DFT results

Crystal, Space group, Functional, Permittivity at 633 nm (ε1), Permittivity at 633 nm (ε2)
La₅SeS₄, "Immm, #71", r2SCAN+rVV10, -3.0, 2.0
SrLaRh4, F-43m, r2SCAN, -13, 18
RhPtZn₄, "C2/m, #12", r2SCAN, -4.3, 14
Nb4C2AsP, P-6m2, r2SCAN, -0.12, 22
CeIrSi, "P2₁3, #198", r2SCAN, 3.8, 22
BaRuGe₃, "I4mm, #107", r2SCAN, -8.3, 16
Pd₂Pt₈In, "C2/m, #12", r2SCAN, -18, 24
PdCuZn, I4mm, r2SCAN, -9.4, 11
HfZr₂Si₂, "P4/mbm, #127", r2SCAN, 5.2, 20
MgZn4Al, Immm, r2SCAN, -32, 30
La₂Pt₈Ge, "Amm2, #38", r2SCAN, -6.2, 24
Ni₃PtGa₃Al, "R3, #146", r2SCAN, 6.2, 21
La₂ZnGa, "P4/mmm, #123", r2SCAN, -4.7, 23
BiSb, R-3m, r2SCAN+rVV10, -6.4, 44
YNi₄Pt, "F4̄3m, #216", r2SCAN, -6.9, 22
MnH₂Te₂, "C2/m, #12", r2SCAN+rVV10, 4.9, 7.2
La₂In₃Al₂, "C2/m, #12", r2SCAN, -1.4, 26
Li2AgSn, F-43m, r2SCAN, -4.2, 1.3
VNi2PdPt, P21/m, r2SCAN, -10, 42
Y₂PtSi₃, "P6/mmm, #191", r2SCAN, 10, 24
Hf₂Zn₂In, "P4/mbm, #127", r2SCAN, 2.5, 18
La2MgCu4Ga3, P-4m2, r2SCAN, -5.3, 12
BaAu₂Si₂, "I4/mmm, #139", r2SCAN, 3.5, 13
La₂PdAu₃Zn₄, "P4̄m2, #115", r2SCAN, -8.0, 11